At the DFT (PBEsol) level, a (001) surface slab of RbTiSe₂ (≈8-Å-thick layer, indices in the ordered crystal's lattice basis) shows a highest spin magnetic moment among all atomic sites of 0.749 μ_B.
At the DFT (PBEsol) level, Ba₄NiSbO₈ [Cmmm] (remark: doubtful: the moment doesn't fit the electron count, so bands are partly filled on this k-mesh) shows a highest spin magnetic moment among all atomic sites of 0.720 μ_B.
At the WC level, SrVSi2O7 [Cmcm] shows a highest spin magnetic moment among all atomic sites of 1.000 μ_B.
According to r2SCAN+rVV10, LiSrCuF₆ [P312] has a highest spin magnetic moment among all atomic sites of 1.239 μ_B.
According to LDA+U, the (0 1 0) surface of TiVO₄ [P2₁/m] (thickness t = 11.0 Å) has a highest spin magnetic moment among all atomic sites of 1.718 μ_B.
At the HISS level, MnAsSe [P2₁/c] shows a highest spin magnetic moment among all atomic sites of 2.431 μ_B.
According to r2SCAN meta-GGA, the (100) surface of Cs2MoOBr5 [I4mm] (3.7 Å film) has a highest spin magnetic moment among all atomic sites of 0.473 μ_B.
At the mBEEF level, Zn16CS15 [P3m1] (remark: doubtful: the moment doesn't fit the electron count, so bands are partly filled on this k-mesh) shows a highest spin magnetic moment among all atomic sites of 0.556 μ_B.
According to r2SCAN meta-GGA, Ca3RhFeO6 [R-3c] has a highest spin magnetic moment among all atomic sites of 3.955 μ_B.
At the HSE06 hybrid DFT level, a neutral Au-on-Sb antisite in Ba2AuSb [Fm-3m] (32-atom cell) shows a highest spin magnetic moment among all atomic sites of 0.017 μ_B.
At the MGGAC level, S_{N} (4-fold site) in Li₃H₃N₂ [Pm] (site fraction 1/8) shows a highest spin magnetic moment among all atomic sites of 0.073 μ_B.
At the DFT (PBEsol) level, the (001) surface of CrSbS3 [Pnma] (6.3 Å film) shows a highest spin magnetic moment among all atomic sites of 2.749 μ_B.